Simulation summary

r2SCAN on r2SCAN+rVV10 geometries run on unsupported 8-cation-layer Hf0.5Zr0.5O2 (011) slab cleaved from the monoclinic P21/c phase, Hf and Zr in alternate planes, with 3 NH3 taken up on each face per 38 Å² cell (remark: not checked against measurements) finished: specific surface energy (mean of both faces, relative to the crystal and free NH3 at 0 K) = 0.3 J m⁻², relative energy (references: bulk monoclinic P21/c and free NH3, 0 K) = 95.9 meV per cation, mean NH3 uptake energy per molecule, relative to the adsorbate-free film (negative if downhill) = -1.047 eV